[r2SCAN+rVV10] cubic OsSn3KF3 [Pm-3m, cubic]: mass per unit volume = 7.51 g cm⁻³, atomization energy per atom = 4.39 eV/atom
[r2SCAN] Ti5Pb3 [Cmcm], (201) surface: workfunction = 3.91 eV